Simulation summary

CH3CH adsorbed on Si-terminated ZrSi2(021) (axes c < a < b) by RPBE//rev-vdW-DF2 (remark: the same calculation in rev-vdW-DF2 missed its lab check) => formation energy (reference species: CH₄(g), H₂(g)) 1.86 eV
interstitial H₂ molecule in amorphous In-Ga-Zn oxide (In:Ga:Zn = 10:1:1), averaged over sites bordering voids, Fermi level at the bottom of the conduction band, H₂ gas as reference by HSE06 (relaxed in HSE06) (remark: a learned potential made the glass; not checked against measurements) => E_f(intact H₂, q = 0) 0.28 eV
NiAl (Pm3̄m), neutral Al vacancy, element-rich limits at μi = μi(pure element) or where a vacancy formation energy reaches zero, other compounds neglected by optB86b-vdW on r2SCAN geometries (remark: not checked against measurements; the vacancy reconstructs) => formation energy in the Ni-rich limit 0.82 eV, formation energy in the Al-rich limit 1.88 eV
Ru(PF3)2 adsorbed on Al-terminated RuAl(100) by r2SCAN+rVV10//rev-vdW-DF2 (remark: the same calculation in rev-vdW-DF2 missed its lab check) => formation energy (reference phases: Ru(s), HF(g), PH₃(g), H₂(g)) -5.79 eV